## ThRu3C(100) surface (Pm-3m, #221)
the study of adsorption in BEEF-vdW (on RPBE's structures) results
spread of the adsorption energy of N over BEEF-vdW's ensemble: 0.22 eV